First-principles data

* rutile GeO2 (P42/mnm), F on O's site, charge +1: r²SCAN ⟨q_Bader⟩ over 2 Ge atoms at 2.0 Å from the defect centre 2.59 e, Q_Ge (Bader, single atom at r = 2.1 Å from the defect centre) 2.58 e, Q_O (Bader, single atom at r = 2.4 Å from the defect centre) -1.27 e, ⟨q_Bader⟩ over 4 O atoms at 2.6 Å from the defect centre -1.28 e, ⟨q_Bader⟩ over 4 O atoms at 2.7 Å from the defect centre -1.28 e, ⟨q_Bader⟩ over 2 O atoms at 2.9 Å from the defect centre -1.28 e
* ZrB2 (P6/mmm), AlB2-type phase, under pure shear stress on (0001) along [2-1-10]: RPBE (remark: past the first instability in r2SCAN) τ_true(γ = 24.5%) 39.0 GPa, τ_true(γ = 28%) 39.5 GPa, τ_true(γ = 31.5%) 38.7 GPa
* Mn at the Σ7 (111) twist grain boundary in fcc Cu, substitutional solute on the Cu site, 2.58 atoms nm⁻²: GGA-PBEsol (remark: the solute changed the boundary's structure) magnetic moment at the Mn solute site 3.49 Bohr magnetons
* a-In–Ga–Zn–O with cation ratio In:Ga:Zn = 4:2:3, O atom (bonded to 1 Ga and 3 Zn at 1.82 to 2.46 Å), defect-free quenched configuration #5: r²SCAN (remark: such values missed their lab check; a learned potential made the glass) ¹⁷O quadrupole coupling C_Q (eQV_zz/h) -3.89 MHz, electric field gradient asymmetry parameter 0.58